Formula & System & Theory & Remark & Activation energy of the vacancy hop relative to Ti's own (barrier difference less binding) [eV] \\
\hline
Be on Ti's site in amorphous Ti42Si8N50 & mean over sites & RPBE on r²SCAN geometries & not checked against measurements; a learned potential made the glass; only 1 site gave a value; sites were chosen for an easy hop of the host's atom & -1.05 \\
ruthenium in place of an titanium atom in amorphous Ti₄₂Si₈N₅₀ & arithmetic mean over sites & PBEsol on r²SCAN geometries & not checked against measurements; a learned potential made the glass; some hops don't start from their lowest state; the electronic state varies in some hops; other atoms move most in some hops; some hops differ from the host atom's; sites were chosen for an easy hop of the host's atom & 0.16 \\